First-principles data

Q: What does PBEsol on HSE06 geometries give for the complex formed by Zn replacing Al and Zn replacing Al (Zn_Al–Zn_Al) in sapphire (Al2O3) (charge +1, spin 3/2, about C1 symmetry, nucleus: Zn with 6 O at 1.92 to 2.08 Å, part of the defect, 1.99 Å from the atom with the most spin) (remark: the ground state is unsure)?
A: The CQ(⁶⁷Zn) is -10.2 MHz and the local spin population from Voronoi analysis is 0.175 electrons.

Task: estimate the r²SCAN on HSE06 geometries result for the complex formed by Li replacing Zn and an O monovacancy (Li_Zn–V_O) in OZn (charge 0, spin 1/2, about Cs symmetry, nucleus: Zn with 3 O at 1.93 to 1.94 Å, 3.27 Å from the atom with the most spin) (remark: this charge is never the stable one).
Answer: CQ(⁶⁷Zn) 41.6 MHz and local spin population from Voronoi analysis 0.165 electrons

Task: estimate the r²SCAN on HSE06 geometries result for the complex formed by O replacing N and Zn replacing Al (O_N–Zn_Al) in AlN (charge +1, spin 1/2, about Cs symmetry, nucleus: Zn with 3 N at 1.92 to 2.13 Å and 1 O at 2.15 Å, part of the defect, 2.13 Å from the atom with the most spin).
Answer: CQ(⁶⁷Zn) -40.7 MHz and local spin population from Voronoi analysis 0.060 electrons

Q: What does hybrid DFT (HSE06) give for the complex formed by N replacing O and Zn replacing Sn (N_O–Zn_Sn) in rutile O2Sn [No. 136] (charge +2, spin 1/2, about C1 symmetry, nucleus: Zn with 3 O at 1.86 to 1.91 Å and 1 N at 2.17 Å, part of the defect, 2.17 Å from the atom with the most spin)?
A: The CQ(⁶⁷Zn) is 39.0 MHz, the asymmetry parameter η is 0.08, the local spin population from Voronoi analysis is 0.031 electrons, the s contribution to the site's PAW-sphere spin magnetisation is 0.001 electrons, the p-orbital spin population in the atom's PAW sphere is 0.013 electrons and the d contribution to the site's PAW-sphere spin magnetisation is 0.018 electrons.